crystal	space group	case	method	remark	formation energy [eV]
TaNb2WP4	Pmm2	neutral N interstitial, 32-atom cell, from the pure elements	PBEsol	-	1.51
titanium indium sulfide (Ti3InS6)	No. 148	neutral vacancy on the Ti sublattice (VTi) (site 1 of 2), 40-atom cell, μi = μi(pure element)	LDA	doubtful: it includes the strain energy of another functional's geometry	5.39
Ta4Mo2RuCo intermetallic	No. 166	neutral Mo on the Ta site (MoTa) (next to 3 Co, 4 Mo and 1 Ru), 32-atom cell, μi = μi(pure element)	PBEsol	-	0.72
calcium niobium nickel arsenide (Ca2NbNi3As4)	No. 115	neutral vacancy on the Ni sublattice (VNi) (4-fold site), 30-atom cell, μi = μi(pure element)	optPBE-vdW	doubtful: it includes the strain energy of another functional's geometry	1.06
CaPd2Sn intermetallic	No. 194	neutral vacancy on the Ca sublattice (VCa), 32-atom cell, μi = μi(pure element)	r2SCAN	-	3.17
lanthanum silicide (La4Si3)	No. 220	neutral vacancy on the Si sublattice (VSi), 28-atom simulation cell, La-rich chemical potentials	PBEsol	-	0.31
strontium silver silicide (SrAgSi)	No. 194	neutral C interstitial (C_i), 24-atom cell, μi = μi(pure element)	HSE06	doubtful: it includes the strain energy of another functional's geometry	2.54
ordered MoSSe0.5Te0.5	No. 160	neutral Te on the Se site (TeSe), 24-atom cell, μi = μi(pure element)	revTPSS	doubtful: it includes the strain energy of another functional's geometry	0.62
chromium nitride (CrN2)	No. 187	neutral vacancy on the Cr sublattice (VCr), 36-atom simulation cell, N-rich chemical potentials	HSE06	doubtful: it includes the strain energy of another functional's geometry	7.07
indium gallium antimonide (InGa5Sb6)	No. 146	neutral vacancy on the Sb sublattice (VSb) (site 2 of 4), 24-atom cell, μi = μi(pure element)	r²SCAN+SOC	doubtful: it includes the strain energy of another functional's geometry	3.24
Mo2TiSiC4	No. 156	neutral O interstitial (O_i), 32-atom cell, μi = μi(pure element)	PBEsol	-	-1.53
In5Ga2P4As3	Cm	neutral As vacancy (site 3 of 3), 42-atom cell, from the pure elements	PET-OMat-S (machine-learned potential)	-	1.79
palladium telluride (PdTe2)	No. 62	neutral C interstitial (C_i), 24-atom simulation cell, Te-rich chemical potentials	r2SCAN	-	3.72
Pb7S4Se3	C2/m	neutral S vacancy (site 2 of 2), 42-atom cell, from the pure elements	PET-OMAD-S (machine-learned potential)	-	2.08
scandium indium aluminum nitride (Sc3In3AlN7)	No. 160	neutral Sc on the In site (ScIn) (site 2 of 3), 42-atom cell, μi = μi(pure element)	rev-vdW-DF2	doubtful: it includes the strain energy of another functional's geometry	-4.72
ordered BaGa1.5Al0.5	No. 69	neutral interstitial Ba (Ba_i), 24-atom cell, μi = μi(pure element)	r2SCAN	-	1.86
YScInAl	F-43m	neutral Al-on-Y antisite, 32-atom cell, from the pure elements	r²SCAN+D3(BJ)-ATM+SOC	doubtful: it includes the strain energy of another functional's geometry	1.28
silver fluoride (AgF3)	No. 204	neutral Cu interstitial (Cu_i), 32-atom simulation cell, F-rich chemical potentials	r2SCAN	doubtful	-3.54
potassium lithium iridium oxide (K3LiIrO4)	No. 15	neutral vacancy on the K sublattice (VK) (4-fold site), 36-atom cell, μi = μi(pure element)	PBEsol	-	2.02
Al5In2AsSb6	No. 44	neutral O interstitial (O_i), 28-atom cell, μi = μi(pure element)	r²SCAN+D3(BJ)	doubtful: it includes the strain energy of another functional's geometry	-2.18
Li2CuAs	P-3m1	neutral Li vacancy (site 2 of 2), 32-atom cell, from the pure elements	PBEsol	-	0.85
NbFe2In	Fm-3m	neutral In-on-Nb antisite, 32-atom cell, from the pure elements	LDA	doubtful: it includes the strain energy of another functional's geometry	1.53
YRh2Bi2	Pmmn	neutral Bi interstitial, 30-atom cell, from the pure elements	r²SCAN+SOC	doubtful: it includes the strain energy of another functional's geometry	2.21
barium manganese rhodium phosphide (BaMnRhP2)	No. 119	neutral vacancy on the Ba sublattice (VBa), 25-atom cell, μi = μi(pure element)	SevenNet-l3i5 (machine-learned potential)	-	2.14
ScTi2Al4 intermetallic	No. 139	neutral H interstitial (H_i), 28-atom cell, μi = μi(pure element)	LDA	doubtful: it includes the strain energy of another functional's geometry	-0.84
W3NbSe6Te2	No. 156	neutral Nb on the Te site (NbTe) (site 1 of 2), 36-atom cell, μi = μi(pure element)	r²SCAN+rVV10	-	2.67
Cd2SnGeAs4	I-42m	neutral Cu interstitial, 32-atom cell, from the pure elements	SCAN+rVV10	doubtful: it includes the strain energy of another functional's geometry	0.79
RuCuAl6 intermetallic	No. 10	neutral vacancy on the Ru sublattice (VRu), 32-atom cell, μi = μi(pure element)	PBEsol	-	1.86
ordered In0.6Ga0.4N	No. 160	neutral interstitial N (N_i), 30-atom cell, μi = μi(pure element)	HSE06	doubtful: it includes the strain energy of another functional's geometry	3.36
magnesium lanthanum yttrium oxide (MgLa2YO)	No. 123	neutral Y on the Mg site (YMg), 40-atom cell, μi = μi(pure element)	HSE06	doubtful: it includes the strain energy of another functional's geometry	0.49
Mg2RhIn3 intermetallic	No. 51	neutral N interstitial (N_i), 24-atom cell, μi = μi(pure element)	HSE06	doubtful: it includes the strain energy of another functional's geometry	1.80
W2TiMoTe8	P1	neutral Te-on-W antisite, 24-atom cell, from the pure elements	SOGGA	doubtful: it includes the strain energy of another functional's geometry	1.74